According to r²SCAN ΔSCF, an O atom (bonded to 3 Al at 1.75 to 1.80 Å; 2.6 Å from the defect's centre; 4.3 Å into the amorphous Al2O3 from the electrode's outer plane) at interstitial F (2.0 Å into the amorphous Al2O3 from the electrode's outer plane) in a stack of a-Al₂O₃ between two TaN(001) contacts (4.8 extra O/nm²) (remark: atoms' shifts narrowly missed their lab check; one small model of the interface; the stack has a lower, rebuilt form) has a ΔBE (O 1s, same atom, with defect minus without) of 0.34 eV.

According to LAK ΔSCF on r²SCAN geometries, an O atom (of a hydroxyl; neighbours Zn at 1.99 Å (which has 4 O), Zn at 2.15 Å (4 O), Zn at 2.18 Å (5 O); H at 0.997 Å; 1.0 Å from the defect) at interstitial H (charge +1; as a hydroxyl; nearest metals Zn at 2.2 Å, Zn at 2.4 Å, Zn at 2.6 Å, Zn at 2.7 Å and In at 2.8 Å) in amorphous In-Zn mixed oxide with a molar In-to-Zn ratio of 1:5 (remark: a learned potential made the glass; without the cell's charged background, about 0.2 eV higher per unit of positive charge) has an O 1s core-level binding energy shift relative to the O average in the defect-free film of 1.45 eV.

At the HSE06 ΔSCF on r²SCAN geometries level, the Ba(Hf)–Nb(Hf) center in monoclinic HfO₂ (P2₁/c, No. 14) (charge -1, atom: O with 1 Nb at 1.87 Å, 1 Hf at 2.13 Å and 1 Ba at 2.59 Å, 1.9 Å from the defect) (remark: such values missed their lab check) shows an O 1s binding energy shift with respect to the corresponding site in the pristine bulk of -0.06 eV and an O 1s core-level binding energy shift relative to the average over O sites in the perfect crystal of -0.32 eV.

At the r²SCAN ΔSCF on r²SCAN+rVV10 geometries level, an O atom (bonded to N, and to W of the surface) of intact adsorbed N2O on bare W(110) (coverage 0.88 per nm²) (remark: not checked against measurements; at best metastable, as a reacted form is lower) shows an O 1s binding energy shift relative to O bonded to N in gas-phase N₂O (work function of the adsorbate-free surface added) of -6.27 eV, an O 1s BE shift, initial-state part (adsorbate-free surface WF added, reference: O bonded to N in gas-phase N₂O) of -1.10 eV and an O 1s BE shift due to final-state effects, referenced to O bound to N in N₂O vapor (WF of the adsorbate-free surface added to the BE) of -5.17 eV.